Computed values

optB88-vdW//rev-vdW-DF2 run on tmm adsorbed on Ru(0001), tmm: trimethylenemethane (remark: the same calculation in rev-vdW-DF2 missed its lab check) finished: formation energy ΔE_f with respect to gaseous CH4 and H2 = 2.14 eV